Within the study of adsorption in HSE06+D4 (starting from r²SCAN's structures), a (10$\bar{1}$0) slab of hexagonal Ag2 Al3 Sr1 (P6/mmm) is found to have a HSE06-D4 adsorption energy of COOH of -1.78 eV, an adsorption energy of COOH relative to that of HCOO at the HSE06-D4 level of 1.23 eV and a HSE06-D4 adsorption energy of HCOO of -3.01 eV.

A (112) slab of tetragonal Cu2 Ge2 Pr1 (I4/mmm) was studied in the study of adsorption in HSE06+D4 (starting from r²SCAN's structures), where its HSE06-D4 adsorption energy of COOH equals -1.66 eV, its HSE06-D4 adsorption energy of HCOO equals -2.62 eV and its adsorption energy of COOH relative to that of HCOO at the HSE06-D4 level equals 0.954 eV.

A (103) slab of tetragonal As1 Cu4 Ge3 La2 (P4mm) was studied in the study of adsorption in HSE06+D4 (starting from r²SCAN's structures) (remark: on one of two sides that nearly tie), where its HSE06-D4 adsorption energy of COOH equals -1.52 eV and its adsorption energy of COOH relative to that of HCOO at the HSE06-D4 level equals 1.21 eV.

The (110) surface of CsCl-type LaZn (Pm-3m) was studied in the study of adsorption in HSE06+D4 (starting from r²SCAN's structures), where its HSE06-D4 adsorption energy of COOH equals -1.92 eV, its adsorption energy of COOH relative to that of HCOO at the HSE06-D4 level equals 1.44 eV and its HSE06-D4 adsorption energy of HCOO equals -3.36 eV.